crystal  symmetry  system  functional  remark  maximum zone-center phonon frequency (no LO-TO splitting) [cm^-1]
GeHgTe  Pmn2_1, #31  -  PET-OMAD-S (machine-learned potential)  without LO-TO splitting  159
GaHSiSr  P3m1, #156  (10-10) in-plane biaxial strain of +2.4%, no out-of-plane cell relaxation  PET-MAD-S 1.6+D3(BJ) (machine-learned potential)  without LO-TO splitting  1082